DFT results

| Crystal | Space group | Functional | Mean In–neighbor distance (12 nearest neighbors) [Å] |
|---|---|---|---|
| ordered Hf1.5Ti1.5Al0.5In0.5 | No. 25 | DFT-r2SCAN | 3.013 |
| AgCu2AlIn3 | Amm2 | DFT-r2SCAN | 3.091 |